Calculated properties

[PET-MAD-S 1.6 (machine-learned potential)] NaBaLaBr6 [P3], -1% biaxial strain in the (0001) plane: atomic volume = 30.4 Å3/atom
[DFT-r2SCAN] Co2WY2 [Immm]: atomic volume = 18.6 Å3/atom
[r2SCAN+rVV10] Ti5Mo4Al [P4/mmm]: atomic volume = 15.8 Å3/atom
[PET-OMat-S (machine-learned potential)] AgNiSn2U2 [P-6m2]: atomic volume = 20.8 Å3/atom